Computed values

## Cs2O (P-3m1)
TASK results
computed band gap: 3.46 eV
expt.: Cs2O (R-3m): band gap = 2.0 eV (n-type)

## Bi2YNaO6 (R3)
AK13 results
hole mass (harmonic mean over directions): 1.578 m_e

## Al2BP2As (I-4m2)
HSE06 results
computed band gap: 1.49 eV

## Ca2ZnTe3 (P6322)
AM05 results
energy of formation: -1.06 eV per atom

## MgPd2Al (Fm-3m)
HSE06 results
remark: doubtful: it includes the strain energy of another functional's geometry
energy of formation: -0.98 eV per atom

## Mg2Zn3Te5 (I-4m2), -0.75% uniaxial strain along [110]
r2SCAN results
static permittivity: 9.2

## PuCl3 (P63/m), +1.5% equibiaxial strain in (0001)
PBEsol+SOC results
remark: doubtful
computed band gap: 0.00 eV

## BiSc3SeTe5 (Cm), -1% equibiaxial strain in (100)
r2SCAN+rVV10 results
remark: without LO-TO splitting
top optical phonon: 264 cm⁻¹